β-Ga2O3 (C2/m), C on O's site, charge +1, spin 1/2, on the O site with 3 Ga at a mean 1.87 Å, about Cs symmetry, nucleus: Ga with 3 O at 1.83 to 1.91 Å and 1 C at 1.97 Å, 1.97 Å from the atom with the most spin, mean of 2 alike; hybrid DFT (HSE06) (remark: this charge is never the stable one; the isotropic part lacks core polarization); A_iso(⁶⁹Ga): -9.79 MHz; ⁶⁹Ga anisotropic hyperfine parameter b (A∥ = a + 2b): 10.6 MHz
wurtzite GaN, substitutional Cu on the Ga site, charge -1, spin 1/2, about Cs symmetry, nucleus: Ga with 4 N at 1.92 to 1.97 Å, 3.14 Å from the atom with the most spin; hybrid DFT (HSE06) (remark: the isotropic part lacks core polarization); A_iso(⁶⁹Ga): -19.7 MHz; ⁶⁹Ga anisotropic hyperfine parameter b (A∥ = a + 2b): 0.78 MHz